Simulation summary

Σ13 (001) twist grain boundary in fcc Ir; DFT (r2SCAN); distance of closest approach between Ir atoms 2.47 Å